Computed values

## TiNbO4 [I-4m2], +2.25% shear strain between [100] and [001]
DFT-PBEsol results
density of states within about 0.2 eV of the Fermi level: 0.581 states/eV per atom
spin polarisation near the Fermi level: 53.45 %
largest spin moment on one atom: 0.294 μB
energy relative to the unstrained cell: 0.529 meV/atom
shear stress: 0.663 GPa

## LaVSe2Te2 [P-6m2]
DFT-r2SCAN results
density of states within about 0.2 eV of the Fermi level: 0.441 states/eV per atom
spin polarisation near the Fermi level: 86.56 %
largest spin moment on one atom: 2.109 μB